DFT results

Formula & Symmetry & Theory & Result \\
\hline
C$_{10}$H$_{28}$N$_{32}$O$_8$ & P-1 & HSE06 hybrid DFT & calculated minimum direct energy gap 3.46 eV; calculated band gap with SOC 3.45 eV \\
Rb$_2$HgCl$_4$ & P2$_1$/m & r2SCAN+rVV10 & calculated minimum direct energy gap 3.19 eV; calculated band gap with SOC 3.18 eV \\
TlNi(BO$_3$)$_2$ & R-3 & HSE06 hybrid DFT & calculated minimum direct energy gap 1.81 eV; calculated band gap with SOC 1.71 eV \\
GaAsO$_3$ & Cm & r2SCAN meta-GGA & calculated minimum direct energy gap 4.14 eV \\